Calculated properties

ClInSe [Pmn21] / r2SCAN+rVV10 / cell volume per atom 29.5 Å^3/atom
KAlO2 [Pbca] / r2SCAN (remark: without LO-TO splitting) / top zone-centre optical mode 925 cm-1